{"formula": "TiIn", "sg": "P4/mmm, tetragonal", "xc": "r2SCAN", "density [g/cm³]": 7.114, "mean distance to the nearest neighbour [Å]": 2.983, "lattice constant a [Å]": 2.983, "lattice constant c [Å]": 4.268, "mean distance from the In site to its 12 nearest neighbours [Å]": 2.995}
{"formula": "MoTiSTe3", "sg": "P3m1, trigonal", "xc": "PBE+D3(BJ)", "density [g/cm³]": 6.739, "mean distance to the nearest neighbour [Å]": 2.623, "lattice constant a [Å]": 3.493, "mean distance from the Ti site to its 3 nearest neighbours [Å]": 2.406}
{"formula": "SnS2", "sg": "Ibam", "experiment": "SnS2 (berndtite, P-3m1): density 4.5 g/cm³ (synthetic)", "xc": "r²SCAN+D3(BJ)", "density [g/cm³]": 3.470, "mean distance to the nearest neighbour [Å]": 2.417, "lattice constant a [Å]": 6.280, "lattice constant b [Å]": 8.646, "lattice constant c [Å]": 6.446, "mean distance from the Sn site to its 4 nearest neighbours [Å]": 2.417}
{"formula": "Ag5CuSn6", "sg": "P-3m1, trigonal", "xc": "PBEsol", "density [g/cm³]": 8.380, "mean distance to the nearest neighbour [Å]": 2.744, "lattice constant a [Å]": 4.297, "lattice constant c [Å]": 16.29, "mean distance from the Ag site to its 8 nearest neighbours [Å]": 2.822}